First-principles data

Task: estimate the DFT (PBE) result for a freestanding sheet of As4Se3S3 (uniaxially strained by +4% along a shortest lattice vector) (remark: doubtful).
Answer: IP 5.44 eV

Q: What does AM05 give for a freestanding sheet of PbSnSSe (remark: doubtful)?
A: The IP is 3.74 eV.

Task: estimate the WC result for a freestanding sheet of Bi2SeTe2 (remark: doubtful).
Answer: IP 5.94 eV

Task: estimate the DFT (PBEsol) result for a freestanding sheet of WMo3S8 (under an in-plane biaxial strain of +3.2%).
Answer: IP 5.58 eV

Q: What does r2SCAN meta-GGA give for a freestanding sheet of gallium monoselenide (under an in-plane biaxial strain of +2%)?
A: The IP is 5.96 eV.

Task: estimate the DFT (PBE) result for a freestanding sheet of GeSnSe4 (under an in-plane biaxial strain of +3.2%).
Answer: IP 6.09 eV

Q: What does DFT (PBEsol) give for a freestanding sheet of TiHf3Se8?
A: The IP is 5.28 eV.

Task: estimate the DFT (PBE) result for a freestanding sheet of thallium monoiodide.
Answer: IP 5.33 eV

Task: estimate the r2SCAN meta-GGA result for a sheet of WMoSe4 (+1% biaxial strain in its plane).
Answer: IP 5.50 eV

Task: estimate the MS2 result for a freestanding sheet of GST-124 (remark: doubtful).
Answer: IP 5.10 eV

Task: estimate the MS2 result for a freestanding sheet of Sn2TiS3Se3 (remark: doubtful).
Answer: IP 6.32 eV

Task: estimate the vdW-DF2 result for a freestanding sheet of Ni2CoCl6.
Answer: IP 6.87 eV